First-principles data

* MoOCl4* → MoOCl3* + Cl* on Mo(110) precovered with 3.6 C2H5/nm², supercell area of 1.12 nm²: harmonic transition-state theory on optB88-vdW//rev-vdW-DF2 (remark: the same calculation in rev-vdW-DF2 missed its lab check on clean surfaces' barriers; the layer rearranges into a higher form than its reference, and a lower one may exist; an adsorbed state may be short-lived; it may split as it lands; may be too fast, as any rise to the separated fragments isn't counted) log10(kf/s⁻¹) at 200 °C 12.1, log10(kf/s⁻¹) at 300 °C 12.2, log10(kf/s⁻¹) at 400 °C 12.3
* the reaction CHC* → CH* + C* on Ru(0001) precovered with 5.9 I per nm², 1.02 nm² cell: harmonic transition-state theory on r2SCAN+rVV10//rev-vdW-DF2 (remark: the same calculation in rev-vdW-DF2 missed its lab check on clean surfaces' barriers) log10(kf/s⁻¹) at 200 °C 0.6, log10(kf/s⁻¹) at 300 °C 2.7, log10(kf/s⁻¹) at 400 °C 4.2, log10 of the backward rate constant in site⁻¹ s⁻¹ at 300 °C and unit coverages -0.8